Calculated properties

Compound & System & Theory & Remark & Result \\
\hline
reduced-density amorphous InGaZnO$_4$ (ρ = 5.24 g cm⁻³) & In atom (neighbours O at 2.08, 2.09, 2.10 and 2.33 Å; nearest metal Zn at 3.01 Å; 1.84 Å from the defect) with the most spin in its sphere at an O vacancy (charge +1; the missing O was bonded to 2 In and 2 Zn; nearest metals In at 1.8 Å, In at 2.1 Å, Zn at 2.2 Å, Zn at 2.3 Å and Ga at 3.4 Å) & HSE06 on r²SCAN geometries & not checked against measurements; a learned potential made the glass; this method's Ga and In couplings were 30 to 70% too small in two measured radicals; the isotropic part lacks core polarization; this form is never the stable one in HSE06 & Fermi contact term for ¹¹⁵In 3405 MHz; ¹¹⁵In hyperfine coupling tensor principal component (smallest in magnitude) 3298 MHz; second-strongest principal hyperfine coupling to the indium-115 nucleus 3301 MHz; ¹¹⁵In hyperfine coupling tensor principal component (largest in magnitude) 3616 MHz \\
amorphous SiO2 with 4.1 OH per nm² & reaction O-H* + InCp → O-In* + CpH (InCp = (cyclopentadienyl)indium) at a full inhibitor layer of (dimethylamino)trimethylsilane (bound by SiMe3(NMe2) + H* → SiC3H9* + C2H7N; 2.8 per nm²), less one molecule per cell,, 1.45 nm² cell & r²SCAN+rVV10 & one patch of a glass that a learned potential made; the slab has a lower form & net Bader charge of the reacting O atom at the TS -1.48 e; net Bader charge of the reacting H atom at the TS 0.45 e; net Bader charge of the reacting In atom at the TS 0.73 e; net Bader charge of the reacting C atom at the TS -0.20 e \\
clean ruthenium (0001) surface & TiCl4 adsorbed on a full inhibitor layer of bis(dimethylamino)dimethylsilane (bound by SiMe2(NMe2)2 → SiC6H17N2* + ½ H2; 1.9 per nm²), less one molecule per cell,, 1.57 nm² cell & optB88-vdW//r²SCAN+rVV10 & not checked against measurements & ΔE$_{ads}$ for the molecularly adsorbed state (negative = stable) -3.05 eV \\